First-principles data

crystal; symmetry; system; theory; remark; result
Mn3Fe2; R-3m; u: 5.7, double counting: fixed, bands: r2scan, kelvin: 600; r²SCAN+DMFT at 600 K with U = 5.7 eV and a fixed double counting, paramagnetic, with an assumed rate for phonons; -; "DMFT resistivity in the paramagnetic state at 600 K 106 μΩ-cm; paramagnetic-state thermoelectric power at 600 K from dynamical mean-field theory 0.0 μV K⁻¹"
L21 Co2FeAl; -; j: 0.5, double counting: fixed, bands: r2scan, kelvin: 600; r²SCAN+DMFT at 600 K with J = 0.5 eV and a fixed double counting, paramagnetic, with an assumed rate for phonons; -; "DMFT resistivity in the paramagnetic state at 600 K 149 μΩ-cm; paramagnetic-state thermoelectric power at 600 K from dynamical mean-field theory -31 μV K⁻¹"
Mn2Fe3Al4; I4/mmm; double counting: fixed, bands: r2scan, kelvin: 600; r²SCAN+DMFT at 600 K with a fixed double counting, paramagnetic, with an assumed rate for phonons; -; "DMFT resistivity in the paramagnetic state at 600 K 103 μΩ-cm; paramagnetic-state thermoelectric power at 600 K from dynamical mean-field theory 3 μV K⁻¹"
MnPt7; Fm-3m; -; r²SCAN+DMFT at 600 K with a fixed double counting, paramagnetic, with an assumed rate for phonons; with mostly assumed scattering; DMFT resistivity in the paramagnetic state at 600 K 15 μΩ-cm
Fe2IrGa; F-43m; j: 1.1, double counting: fixed, bands: r2scan, kelvin: 600; r²SCAN+DMFT at 600 K with J = 1.1 eV and a fixed double counting, paramagnetic, with an assumed rate for phonons; -; "DMFT resistivity in the paramagnetic state at 600 K 162 μΩ-cm; paramagnetic-state thermoelectric power at 600 K from dynamical mean-field theory 2 μV K⁻¹"
Mn2Co4GaGe; R-3m; j: 0.55, double counting: fixed, bands: r2scan, kelvin: 600; r²SCAN+DMFT at 600 K with J = 0.55 eV and a fixed double counting, paramagnetic, with an assumed rate for phonons; -; "DMFT resistivity in the paramagnetic state at 600 K 178.7 μΩ-cm; paramagnetic-state thermoelectric power at 600 K from dynamical mean-field theory -17 μV K⁻¹"
MnFeSn; P-3m1; -; r²SCAN+DMFT at 600 K with a fixed double counting, paramagnetic, with an assumed rate for phonons; -; DMFT resistivity in the paramagnetic state at 600 K 200 μΩ-cm
TiMnGa2; P4/mmm; -; r²SCAN+DMFT at 600 K with a fixed double counting, paramagnetic, with an assumed rate for phonons; -; DMFT resistivity in the paramagnetic state at 600 K 130 μΩ-cm
WFeB; Pnma; j: 1.1, double counting: fixed, bands: r2scan, kelvin: 600; r²SCAN+DMFT at 600 K with J = 1.1 eV and a fixed double counting, paramagnetic, with an assumed rate for phonons; -; DMFT resistivity in the paramagnetic state at 600 K 107 μΩ-cm
MnFeB2; Pmc21; double counting: fixed, bands: r2scan, kelvin: 600; r²SCAN+DMFT at 600 K with a fixed double counting, paramagnetic, with an assumed rate for phonons; -; DMFT resistivity in the paramagnetic state at 600 K 99 μΩ-cm
Nd2Mn3FeSi4; P-4m2; -; r²SCAN+DMFT at 600 K with a fixed double counting, paramagnetic, with an assumed rate for phonons; -; "DMFT resistivity in the paramagnetic state at 600 K 234 μΩ-cm; paramagnetic-state thermoelectric power at 600 K from dynamical mean-field theory 0.0 μV K⁻¹"
Mn3Pd5; Cmmm; j: 1.1, double counting: fixed, bands: r2scan, kelvin: 600; r²SCAN+DMFT at 600 K with J = 1.1 eV and a fixed double counting, paramagnetic, with an assumed rate for phonons; -; "DMFT resistivity in the paramagnetic state at 600 K 62 μΩ-cm; paramagnetic-state thermoelectric power at 600 K from dynamical mean-field theory 17.9 μV K⁻¹"
Fe8Al2Si; C2/m; j: 0.95, double counting: fixed, bands: r2scan, kelvin: 600; r²SCAN+DMFT at 600 K with J = 0.95 eV and a fixed double counting, paramagnetic, with an assumed rate for phonons; -; "DMFT resistivity in the paramagnetic state at 600 K 162 μΩ-cm; paramagnetic-state thermoelectric power at 600 K from dynamical mean-field theory -7 μV K⁻¹"
Mn3Ag; Pm-3m; double counting: fixed, bands: r2scan, kelvin: 600; r²SCAN+DMFT at 600 K with a fixed double counting, paramagnetic, with an assumed rate for phonons; -; DMFT resistivity in the paramagnetic state at 600 K 142 μΩ-cm
Cr3Te2S2; C2/m; double counting: fixed, bands: r2scan, kelvin: 600; r²SCAN+DMFT at 600 K with no U on the anions and a fixed double counting, paramagnetic, with an assumed rate for phonons; -; "DMFT resistivity in the paramagnetic state at 600 K 432 μΩ-cm; paramagnetic-state thermoelectric power at 600 K from dynamical mean-field theory -11.4 μV K⁻¹"
Fe2Co3Ge; P-3m1; j: 0.3, double counting: fixed, bands: r2scan, kelvin: 600; r²SCAN+DMFT at 600 K with J = 0.3 eV and a fixed double counting, paramagnetic, with an assumed rate for phonons; -; DMFT resistivity in the paramagnetic state at 600 K 65.9 μΩ-cm
antiperovskite manganese copper nitride; -; -; r²SCAN+DMFT at 600 K with a fixed double counting, paramagnetic, with an assumed rate for phonons; -; "DMFT resistivity in the paramagnetic state at 600 K 224 μΩ-cm; paramagnetic-state thermoelectric power at 600 K from dynamical mean-field theory -1 μV K⁻¹"
MnNiSi2; P21; -; r²SCAN+DMFT at 600 K with a fixed double counting, paramagnetic, with an assumed rate for phonons; -; DMFT resistivity in the paramagnetic state at 600 K 227 μΩ-cm
Ti5VFe4; R-3m; double counting: fixed, bands: r2scan, kelvin: 600; r²SCAN+DMFT at 600 K with a fixed double counting, paramagnetic, with an assumed rate for phonons; with mostly assumed scattering; "DMFT resistivity in the paramagnetic state at 600 K 92 μΩ-cm; paramagnetic-state thermoelectric power at 600 K from dynamical mean-field theory 36 μV K⁻¹"
Co2VAl; Fm-3m; j: 0.2, double counting: fixed, bands: r2scan, kelvin: 600; r²SCAN+DMFT at 600 K with J = 0.2 eV and a fixed double counting, paramagnetic, with an assumed rate for phonons; with mostly assumed scattering; "DMFT resistivity in the paramagnetic state at 600 K 87 μΩ-cm; paramagnetic-state thermoelectric power at 600 K from dynamical mean-field theory -27 μV K⁻¹"
MnFeGe; P-3m1; j: 0.98, double counting: fixed, bands: r2scan, kelvin: 600; r²SCAN+DMFT at 600 K with J = 0.98 eV and a fixed double counting, paramagnetic, with an assumed rate for phonons; -; "DMFT resistivity in the paramagnetic state at 600 K 187 μΩ-cm; paramagnetic-state thermoelectric power at 600 K from dynamical mean-field theory -17 μV K⁻¹"
Fe5Ge; P-3m1; double counting: fixed, bands: pbesol, kelvin: 600; PBEsol+DMFT at 600 K with a fixed double counting, paramagnetic, with an assumed rate for phonons; -; "DMFT resistivity in the paramagnetic state at 600 K 130 μΩ-cm; paramagnetic-state thermoelectric power at 600 K from dynamical mean-field theory -2 μV K⁻¹"
Mn6RuRh; P4/mmm; j: 0.67, double counting: fixed, bands: r2scan, kelvin: 600; r²SCAN+DMFT at 600 K with J = 0.67 eV and a fixed double counting, paramagnetic, with an assumed rate for phonons; -; "DMFT resistivity in the paramagnetic state at 600 K 81 μΩ-cm; paramagnetic-state thermoelectric power at 600 K from dynamical mean-field theory 0.0 μV K⁻¹"
Mn3Co4Ga; I4/mmm; j: 0.2, double counting: fixed, bands: r2scan, kelvin: 600; r²SCAN+DMFT at 600 K with J = 0.2 eV and a fixed double counting, paramagnetic, with an assumed rate for phonons; with mostly assumed scattering; DMFT resistivity in the paramagnetic state at 600 K 55 μΩ-cm